Computed values

Compound & Symmetry & Case & Method & Remark & Result \\
\hline
the gas-phase dissociative electron attachment e⁻ + Ta(NtBu)(NEt2) → Ta(NtBu) + NEt2⁻ & - & - & B2GP-PLYP-D3(BJ)//ωB97X-D3(BJ) & not checked against measurements & thermochemical onset at 0 K 3.22 eV \\
initially bare NiSi(010), in the setting Pnma, whose b is the shortest axis, after adsorbing 28.3 H per nm² & - & reaction 1/2 H2(g) → H(surface), 1.13 nm² cell & rev-vdW-DF2//r²SCAN+rVV10 & not checked against measurements; a rebuilt layer, which a real surface needn't reach; the starting surface has a lower form & coverage-averaged reaction energy, 0 → this coverage -0.08 eV; average reaction energy from 21.3 per nm² to this coverage 0.16 eV \\
gaseous FeI3 & - & name: iron triiodide & binary-encounter-Bethe (BEB) theory on Hartree-Fock orbitals with an ωB97M-V threshold & not checked against measurements; Hartree-Fock's electronic state may differ from DFT's & total ionisation cross section σ_ion for 70 eV electrons 17.3 Å²; total ionisation cross section σ_ion for 100 eV electrons 15.9 Å²; total ionisation cross section σ_ion for 200 eV electrons 11.9 Å²; total ionisation cross section σ_ion for 500 eV electrons 6.70 Å²; total ionisation cross section σ_ion for 1000 eV electrons 4.01 Å² \\
gaseous BO(OH) & - & name: hydroxooxoboron & ωB97M-V//ωB97X-D3(BJ) & - & proportion of O 2p character in the vertically ionised molecular orbital 91 %; proportion of B 2p character in the vertically ionised molecular orbital 7 %; RMS radius of the orbital vacated by vertical ionization 1.3 Å \\
cyclo[CH2CH2CH2CH2CH2] adsorbed on Al/Co-terminated CoAl(110) & - & - & optB88-vdW//rev-vdW-DF2 & the same calculation in rev-vdW-DF2 missed its lab check on binding energies & harmonic-oscillator adsorption free energy at 10 Pa, 200 °C 0.59 eV; harmonic-oscillator adsorption free energy at 10 Pa, 300 °C 0.84 eV; harmonic-oscillator adsorption free energy at 10 Pa, 400 °C 1.08 eV \\
the gas-phase dissociative ionization e⁻ + NbF2Cl2 → NbF2Cl + Cl⁺ + 2 e⁻ & - & - & ωB97M-V//ωB97X-D3(BJ) & not checked against measurements & thermochemical onset at 0 K 17.04 eV \\
antipolar orthorhombic (Pbca) HfO2 with La on 12.5% of the cation sites, Ti on 6.25% of the cation sites and compensating vacancies on 3.12% of the O sites & - & stress-free, one quasi-random Hf26La4Ti2O62 cell & HSE06 on r²SCAN+rVV10 geometries & not checked against measurements; the polar phase is strongly distorted & relative energy (polar Pca2_1 phase = 0) -6.4 meV per formula unit \\
hexagonal BN & - & argon interstitial defect, under the most favourable growth conditions for the dopant, Δμ_Ar = 0 eV relative to the elemental phase & r²SCAN+rVV10 with HSE06 band edges & a lower state may be missing; not converged with the cell's size; not checked against measurements & defect formation energy ΔHD,q (q = 0, EF = EV) 3.83 eV; defect formation energy E^f for a mid-gap Fermi level 3.83 eV \\
wurtzite AlN & - & carbon at the nitrogen position, charge-neutral paramagnetic centers with 1 unpaired electron, N_def = 1×10^20 cm^-3 & PBEsol (partly with r²SCAN force constants) + T-matrix and Boltzmann transport & the same calculation in r2SCAN missed its lab check; leaves out scattering by the defect's spin or reorientation; from a small supercell, whose images affect the defect strongly; rough, as a distortion around the defect is nearly unstable; the force constants are rough; sensitive to a small gap between the defect's levels & mean phonon scattering rate at 2 THz due solely to defect-induced IFC changes 850 ns⁻¹; mean phonon scattering rate at 3 THz due solely to defect-induced IFC changes 190 ns⁻¹; mean phonon scattering rate at 4 THz due solely to defect-induced IFC changes 120 ns⁻¹; mean phonon scattering rate at 6 THz due solely to defect-induced IFC changes 73 ns⁻¹; mean phonon scattering rate at 8 THz due solely to defect-induced IFC changes 78 ns⁻¹; mean phonon scattering rate at 12 THz due solely to defect-induced IFC changes 69 ns⁻¹ \\
gas-phase ion-pair formation e⁻ + AlH2(nBu) → AlH(nBu)⁺ + H⁻ + e⁻ & - & - & B2GP-PLYP-D3(BJ)//ωB97X-D3(BJ) & not checked against measurements & thermochemical onset at 0 K 8.95 eV \\
gas-phase dissociative electron attachment e⁻ + BMe(NEt2) → B(NEt2) + CH3⁻ & - & - & PBE0-D3(BJ)//ωB97X-D3(BJ) & not checked against measurements & thermochemical onset at 0 K 3.21 eV \\
Cu & Fm-3m & cleavage through a sheet of Mn on Cu sites in the (111) plane, 4.52 Mn per nm² or 1 per 4 primitive cells of the plane, neutral cell, cut between atomic planes 2.06 Å apart & PBEsol on rescaled r²SCAN geometries & not checked against measurements & change in the work of rigid separation from the pure host value, per manganese atom -0.01 eV; critical stress σc for rigid cleavage, estimated at the r²SCAN peak-stress opening 23.5 GPa; relative change in maximum cleavage stress with respect to the pristine crystal, estimated at the separation where the r²SCAN traction peaks -0.8 % \\